We ran r²SCAN+rVV10 on iron substituting for nickel (FeNi) in Mg₃NiO₄ (Pm3̄m) (1 in 8) and found that its highest spin magnetic moment among all atomic sites is 3.469 μ_B.
We ran r²SCAN0 on Cr3MnO8 (Cm) and found that its highest spin magnetic moment among all atomic sites is 2.715 μ_B.
When NaCrF₆(001) (Fm3̄m) (4.1 Å film) is calculated with DFT-LDA, the highest spin magnetic moment among all atomic sites is 0.924 μ_B.
When calcium substituting for yttrium (CaY) (site 1 of 4) in Y₄Al₄O₁₁ (Pm) (1 in 8) is calculated with r2SCAN meta-GGA, the highest spin magnetic moment among all atomic sites is 0.020 μ_B.